First-principles data

compound & symmetry & theory & result \\
\hline
Ni4GaAl & C2/m & DFT-r2SCAN & field gradient Vzz (Ga) 3.76 ×10²¹ V/m²; field gradient's asymmetry (Ga) 0.13; quadrupole coupling size (Ga) 15.6 MHz; highest NQR line (Ga) 7.80 MHz; field gradient Vzz (Al) 0.61 ×10²¹ V/m²; field gradient's asymmetry (Al) 0.26 \\
SrAgAu2Ga2 & P-3m1 & DFT-r2SCAN & plasma frequency 5.87 eV; rms Fermi velocity 8.75 ×10⁵ m/s; resistivity times mean free path 13.5 ×10⁻¹⁶ Ω m²; lowest plasma frequency 3.00 eV; highest plasma frequency 6.87 eV; resistivity times mean free path along best axis 10.4 ×10⁻¹⁶ Ω m² \\
La2MgNi3P4 & P-4m2 & DFT-r2SCAN & resistivity times mean free path along worst axis 33.1 ×10⁻¹⁶ Ω m² \\
C8H36N4O16P4 & P-1 & r2SCAN+rVV10 & theoretical band gap 6.14 eV \\
C12H15ClN4O7 & P-1 & r2SCAN+rVV10 & hole mass (along a) 9.6 m_e \\
RbSbS2 & P-1 & r2SCAN+rVV10 & elastic constant (C44) 9.7 GPa; elastic constant (C55) 11.4 GPa; elastic constant (C66) 11.2 GPa; elastic constant (C14) -0.8 GPa; elastic constant (C15) 1.8 GPa; elastic constant (C16) 2.8 GPa \\
PrTeI & Pmmn & r2SCAN+rVV10 & energy of formation -1.68 eV per atom \\
Mo3O4(PO4)3 & P-1 & r2SCAN+U & energy of formation -2.17 eV per atom \\